elemental iron [Fm-3m] / WC (remark: doubtful) / DOS within ~0.2 eV of EF 1.603 states/eV per atom / mean Fermi velocity ⟨vF⟩ 3.790 10⁵ m/s
rock-salt NbC [Fm-3m], (001) surface, 17.8 Å film / PBEsol / DOS within ~0.2 eV of EF 0.380 states/eV per atom
MgCdHg3S5 [Imm2], (100) slab, 8.3 Å thick / r²SCAN / ⟨dNN⟩ 2.466 angstrom / slab thickness between the outermost nuclei 6.736 angstrom / shortest interatomic contact 2.388 angstrom
Mn2HgS3 [Imm2], (100) slab, 4.1 Å thick / PBE / magnetic moment per atom 1.66 μB/atom
Mo2SSe2Te [P3m1] / LDA / calculated occupied-unoccupied gap 0.148 eV
rhombohedral LaAlO3 [R-3c], Sr substituting for La, 1 in 8 / PET-OMAD-S (machine-learned potential) / substitution energy -0.44 eV
α-dilithium oxide, neutral Vac_Li, 48-site supercell / PBE / avg. 1NN radial relaxation around the defect (+ outward, − inward) 0.133 angstrom / largest displacement of a host atom 0.195 angstrom
ZrWAlC [P-6m2], Nb_Zr, sublattice concentration 1/8 / r²SCAN / lattice constant a 3.140 angstrom / lattice parameter c 13.89 angstrom / average distance from the dopant site to its 3 nearest neighbors 2.196 angstrom / lattice volume change on a per-atom basis -1.021 %
Li6LaYBi4 [P2/m], neutral Y_Li (site 3 of 4), pure-element reservoirs, 24-atom supercell / PBE / formation enthalpy 0.30 eV
RbLi2H3 [P-3m1] / PBE / atomic volume 13.5 Å^3/atom
Tl2As2TiS6 [P-3], (10-10) slab, 17.2 Å thick / r²SCAN / ionisation energy 5.66 eV
ZrSn2S6 [C2/m], ultrathin sheet, 2-layer slab / r2SCAN+D3(BJ) / ionisation energy 6.94 eV
SnF4 [I4/mmm], sheet, 1 layer / rev-vdW-DF2 / formation energy from the elements -2.37 eV atom⁻¹
rock-salt manganous oxide, (001) slab, 11.1 Å thick / rigid-ion Morse (force field) (remark: not the ground state) / surface energy γ 0.96 J/m²
Li2HCl [R-3m], (10-10) slab, 4.8 Å thick / HSE06@PBE / ionisation energy 6.44 eV
ordered InSb0.5As0.5 [P-4m2] / PBEsol / mass density 5.638 g/cm3 / ⟨dNN⟩ 2.703 angstrom / average distance d_avg from As to the 4 nearest atoms 2.672 angstrom / average distance d_avg from Sb to the 4 nearest atoms 2.794 angstrom
rutile-type silicon(IV) oxide, (110) slab, 14.7 Å thick / HSE06@PBE / ionisation energy 9.22 eV [measured: SiO2 (amorphous): ionisation energy = 9.4 eV]
D022 NbAl3 [I4/mmm], Zn substituting for Al (site 2 of 2), 1 in 27 / PBEsol / substitution energy 0.43 eV
PdNiSi2 [Pmn21], (100) slab, 10.1 Å thick / PBE / workfunction 4.65 eV
TiSn2Se6 [R-3], neutral Sn-on-Se antisite, 36-atom cell / PBE+D3(BJ) / avg. 1NN radial relaxation around the defect (+ outward, − inward) 0.273 angstrom / largest displacement of a host atom 0.393 angstrom
ordered Mg0.5Zn0.5Se [R-3m], (10-10) slab, 5.5 Å thick / PBEsol+D3(BJ) / ionisation energy 5.19 eV
PtZnSn2 [P-3m1], (10-10) surface, 7.6 Å film / PBEsol (remark: doubtful: it includes the strain energy of another functional's geometry) / surface energy γ 0.83 J/m²
HfZrN2 [P-6m2], neutral Hf vacancy, under -1.2% of biaxial strain in the (0001) plane, 36-atom cell / r²SCAN / DOS within ~0.4 eV of EF 0.254 states/eV per atom
CoPd3 [Pm-3m], (111) slab, 4.5 Å thick / PBE / magnetic moment per atom 0.78 μB/atom